Simulation summary

Compound, System, Method, Remark, Standard deviation of the (0/-1) charge transition level above the VBM across sites [eV], Standard deviation of the (+1/-1) charge transition level above the VBM across sites [eV]
amorphous gallium-oxygen (40 at.% Ga and 60 at.% O), substitutional Sn on the Ga site (SnGa), HSE06, this method failed its lab check; a learned potential made the glass, 0.40, 0.33